[CCSD(T)//ωB97X-D3(BJ)] gas-phase dissociation Si(CH2SiMe3)Cl3 → Si(CH2SiMe3)Cl2 + Cl (remark: not checked against measurements): bond dissociation energy at 0 K = 4.78 eV
[PBE0-D3(BJ)//ωB97X-D3(BJ)] the gas-phase dissociation Zr(NMe2)3(O2CH) → Zr(NMe2)2(O2CH) + NMe2 (remark: not checked against measurements): bond dissociation energy at 0 K = 3.63 eV
[CCSD(T)//ωB97X-D3(BJ)] gas-phase dissociation 4-MeOC6H4NH2 → C6H6N (SMILES Nc1cc[c]cc1) + OCH3, parent molecule: 4-methoxyaniline (remark: not checked against measurements): bond dissociation energy at 0 K = 4.31 eV
[CCSD(T)//ωB97X-D3(BJ)] Mo(C6H6)(CO) → Mo(C6H6) + CO (gas phase) (remark: not checked against measurements; some of this molecule's thresholds have a large triples correction): bond dissociation energy at 0 K = 2.03 eV
[CCSD(T)//ωB97X-D3(BJ)] gas-phase dissociation InPhCl2 → InPhCl + Cl (remark: not checked against measurements): bond dissociation energy at 0 K = 3.95 eV
[r2SCAN-D4//ωB97X-D3(BJ)] gas-phase dissociation Co(CO)(NO)(py) → Co(NO)(py) + CO, py: pyridine (remark: not checked against measurements; the double hybrid and the other functionals disagree): bond dissociation energy at 0 K = 0.94 eV
[CCSD(T)//ωB97X-D3(BJ)] gas-phase dissociation SnMe3(O2CH) → SnMe2(O2CH) + CH3 (remark: not checked against measurements): bond dissociation energy at 0 K = 3.02 eV
[B2GP-PLYP-D3(BJ)//ωB97X-D3(BJ)] the gas-phase dissociation Ti(NHMe)(NMe2)3 → Ti(NMe2)3 + NHMe (remark: not checked against measurements): bond dissociation energy at 0 K = 3.79 eV
[CCSD(T)//ωB97X-D3(BJ)] gas-phase dissociation SiCl2(OSiMe3) → SiCl2 + OSiMe3 (remark: not checked against measurements): bond dissociation energy at 0 K = 3.94 eV
[r2SCAN-D4//ωB97X-D3(BJ)] gas-phase dissociation Mg(NH2)(NHtBu) → Mg(NH2) + NHtBu (remark: not checked against measurements): bond dissociation energy at 0 K = 3.07 eV
[B2GP-PLYP-D3(BJ)//ωB97X-D3(BJ)] gas-phase dissociation BMe2(NiPr2) → BMe(NiPr2) + CH3 (remark: not checked against measurements): bond dissociation energy at 0 K = 4.12 eV
[r2SCAN-D4//ωB97X-D3(BJ)] gas-phase dissociation BCl2(iPr-amd) → BCl2 + iPr-amd, iPr-amd: N,N'-diisopropylacetamidinato (remark: not checked against measurements): bond dissociation energy at 0 K = 4.99 eV
[B2GP-PLYP-D3(BJ)//ωB97X-D3(BJ)] gas-phase loss of an Cl atom from WOCl4(py), giving WOCl3(py), py: pyridine (remark: not checked against measurements): bond dissociation energy at 0 K = 2.58 eV
[PBE0-D3(BJ)//ωB97X-D3(BJ)] gas-phase dissociation Cu(acac)(py) → Cu(py) + acac, acac: acetylacetonato, py: pyridine (remark: not checked against measurements): bond dissociation energy at 0 K = 4.01 eV
[r2SCAN-D4//ωB97X-D3(BJ)] Co(CF3)(CO)3 → Co(CO)3 + CF3 (gas phase) (remark: not checked against measurements; the double hybrid and the other functionals disagree; a ground state's spin is unsure): bond dissociation energy at 0 K = 1.98 eV
[ωB97M-V//ωB97X-D3(BJ)] gas-phase dissociation MoCl4(thf)2 → MoCl4(thf) + THF, thf: tetrahydrofuran (remark: not checked against measurements): bond dissociation energy at 0 K = 0.79 eV
[r2SCAN-D4//ωB97X-D3(BJ)] gas-phase dissociation Y(NH2)(OEt)2 → Y(NH2)(OEt) + OEt (remark: not checked against measurements; a structure keeps a stray imaginary mode): bond dissociation energy at 0 K = 4.56 eV
[CCSD(T)//ωB97X-D3(BJ)] gas-phase dissociation GeMe3(OMe) → GeMe2(OMe) + CH3 (remark: not checked against measurements): bond dissociation energy at 0 K = 3.46 eV
[CCSD(T)//ωB97X-D3(BJ)] gas-phase dissociation InMe2(NMe3) → InMe2 + NMe3 (remark: not checked against measurements): bond dissociation energy at 0 K = 0.76 eV
[B2GP-PLYP-D3(BJ)//ωB97X-D3(BJ)] gas-phase dissociation TeH(NEt2) → Te(NEt2) + H (remark: not checked against measurements): bond dissociation energy at 0 K = 2.37 eV
[ωB97M-V//ωB97X-D3(BJ)] gas-phase dissociation Y(NMe2)2(OH) → Y(NMe2)2 + OH (remark: not checked against measurements): bond dissociation energy at 0 K = 5.44 eV
[CCSD(T)//ωB97X-D3(BJ)] gas-phase dissociation Y(tBu)Cl2 → YCl2 + tBu (remark: not checked against measurements): bond dissociation energy at 0 K = 2.59 eV
[r2SCAN-D4//ωB97X-D3(BJ)] gas-phase dissociation MnCp(CO)2(NCMe) → MnCp(CO)(NCMe) + CO, NCMe: acetonitrile (remark: not checked against measurements; the double hybrid and the other functionals disagree; a ground state's spin is unsure): bond dissociation energy at 0 K = 2.06 eV
[r2SCAN-D4//ωB97X-D3(BJ)] gas-phase dissociation VH(OEt)3 → VH(OEt)2 + OEt (remark: not checked against measurements; a structure keeps a stray imaginary mode): bond dissociation energy at 0 K = 3.51 eV